* HfZr2PdNi3Sb4 in Pm, #6: PBEsol+DMFT maximum long-time d-shell magnetic moment in the paramagnetic phase 0.056 μB, largest unscreened (instantaneous) d-shell local moment 0.978 μB, mass enhancement factor 1.118
* CrNi2Al in Pm-3m, #221: PBEsol+DMFT (remark: not the ground state) maximum long-time d-shell magnetic moment in the paramagnetic phase 3.872 μB, largest unscreened (instantaneous) d-shell local moment 4.043 μB
* Sr3Cu2Fe2O5S2 in I4/mmm, #139, +1% (001) biaxial strain: PBEsol+DMFT maximum long-time d-shell magnetic moment in the paramagnetic phase 4.646 μB, largest unscreened (instantaneous) d-shell local moment 4.679 μB
* Fe5B2Si in I4/mcm, #140, under uniaxial strain of +0.8% in the [100] direction: PBEsol+DMFT maximum long-time d-shell magnetic moment in the paramagnetic phase 1.171 μB, largest unscreened (instantaneous) d-shell local moment 2.040 μB, mass enhancement factor 2.600